Crystal & Symmetry & System & Functional & Atomic volume [A^3/atom] \\
\hline
Al4PAs2Sb & I-42m & - & PET-OMAD-S (machine-learned potential) & 24 \\
RuCoNi$_{2}$Si$_{8}$ & Cmmm & +0.75% (001) biaxial strain & GFN1-xTB (tight binding) & 15 \\
Pb2BiTaO6 & Pmm2 & - & rev-vdW-DF2 & 17 \\
ZrWB$_{4}$ & P$\bar{6}$m2 & - & GGA-PBE & 10 \\